First-principles data

r2SCAN predicts that La2Zr2SiO9 in C2/m has an avg. NN distance at the Zr site (6 neighbors) of 2.088 Å.
r2SCAN+D3(BJ) gives Zr3SSe5 in Cm an avg. NN distance at the Zr site (6 neighbors) of 2.668 Å.
PBEsol gives UZr2O6 in C2/m an avg. NN distance at the Zr site (6 neighbors) of 2.095 Å.
r2SCAN gives Y4Hf3Zr3O18 in Cm an avg. NN distance at the Zr site (6 neighbors) of 2.079 Å.
r2SCAN+rVV10 gives VZrS2Se2 in C2/m an avg. NN distance at the Zr site (6 neighbors) of 2.581 Å.